La2Ru2Ir2As3P (C2) was studied in r2SCAN+SOC (remark: doubtful: the cell and its end members may not have kept one structure), where its ΔH_mix relative to LaRuIrAs2 (I-4m2) and LaRuIrP2 (I-4m2) equals -2.337 meV per atom.